DFT results

Cl scission step SiClOC(CH3)(CHC(CH3)(O))* → SiOC(CH3)(CHC(CH3)(O))* + Cl* on the Ni/Si termination of NiSi(111) / rev-vdW-DF2 (remark: not checked against measurements; the surface itself rearranges) / reaction energy (each species adsorbed separately): -0.27 eV